formula  space group  case  theory  remark  surface energy per unit area [J/m2]  measured
(001) WMo₂Si₆ surface  C222, No. 21  19.7 Å thick film  GGA-PBE  doubtful: it includes the strain energy of another functional's geometry  1.95  -
(100) ThCr2Si2-type YIr₂Si₂ surface  -  8.0 Å thick film  GGA-PBE  doubtful: it includes the strain energy of another functional's geometry  2.05  -
rock-salt HfC  Fm-3m  (001) surface, 18.6 Å film  RPBE  doubtful: it includes the strain energy of another functional's geometry  1.63  HfC (phase not stated): mean surface energy = 1.825 J/m² (1773 K, multiphase equilibrium)
(010) TaTiO₄ surface  Cmmm, No. 65  3.4 Å thick film  GGA-PBE  -  0.78  -
(010) YScInN₃ surface  Imm2, No. 44  7.1 Å thick film  MACE-MPA-0 (machine-learned potential)  -  1.00  -
(010) Fe₃Co₂Ni surface  Cmmm, No. 65  11.7 Å thick film  PET-OMat-S (machine-learned potential)  -  2.36  -
(010) WMo₂ surface  Cmmm, No. 65  19.8 Å thick film  GGA-PBEsol  doubtful: it includes the strain energy of another functional's geometry  3.43  -
(0001) MoSnSi surface  P3₂12, No. 153  4.7 Å thick film  MACE-MPA-0 (machine-learned potential)  -  0.90  -
Ta2AsP  Imm2  (010) surface, 5.1 Å film  GGA-PBE  -  2.59  -
(100) YRu₂P₂ surface  I4/mmm, No. 139  10.0 Å thick film  AM05  doubtful: it includes the strain energy of another functional's geometry  2.24  -
(10-10) ordered Ga₀.₅Al₀.₅ surface  R-3m, No. 166  8.4 Å thick film  PBE+D3  doubtful: it includes the strain energy of another functional's geometry  0.81  -
PdSe2  Pa-3  (110) surface, 6.7 Å film  MACE-MPA-0 (machine-learned potential)  -  0.49  -